Within DD-r2SCANH with spin-orbit coupling, Sr6YGa(BO3)6 [R-3] is found to have an offset of the lowest direct gap above the band gap computed with DD-r²SCANH of 0.07 eV.
Within DD-r2SCANH with spin-orbit coupling, Cu2BeSiSe4 [#82] is found to have an offset of the lowest direct gap above the band gap computed with DD-r²SCANH of 0.00 eV.
Within DD-r2SCANH with spin-orbit coupling, ordered Mg0.8Cd0.2Te [#156] is found to have an offset of the lowest direct gap above the band gap computed with DD-r²SCANH of 0.00 eV.
TaBO4 [I41/amd] was studied in DD-r2SCANH with spin-orbit coupling, where its offset of the lowest direct gap above the band gap computed with DD-r²SCANH equals 0.04 eV.
LiMoS2 [#2] was studied in DD-r2SCANH with spin-orbit coupling, where its offset of the lowest direct gap above the band gap computed with DD-r²SCANH equals 0.01 eV.
KLaSiO4 [#62] was studied in DD-r2SCANH with spin-orbit coupling, where its offset of the lowest direct gap above the band gap computed with DD-r²SCANH equals 0.00 eV.
Sc2Ti2O7 [C2/m] was studied in DD-r2SCANH, where its offset of the lowest direct gap above the band gap computed with DD-r²SCANH equals 0.13 eV.
Within DD-r2SCANH with spin-orbit coupling, MgCd2ZnSe4 [I-42m] is found to have an offset of the lowest direct gap above the band gap computed with DD-r²SCANH of 0.00 eV.
Within DD-r2SCANH with spin-orbit coupling, silver metatitanate [#15] is found to have an offset of the lowest direct gap above the band gap computed with DD-r²SCANH of 0.07 eV.
Ti(CO3)2 [Pa-3] was studied in DD-r2SCANH, where its offset of the lowest direct gap above the band gap computed with DD-r²SCANH equals 0.00 eV.
petedunnite (CaZnSi2O6) was studied in DD-r2SCANH with spin-orbit coupling, where its offset of the lowest direct gap above the band gap computed with DD-r²SCANH equals 0.21 eV.
Within DD-r2SCANH with spin-orbit coupling, LaBN2 [#2] is found to have an offset of the lowest direct gap above the band gap computed with DD-r²SCANH of 0.18 eV.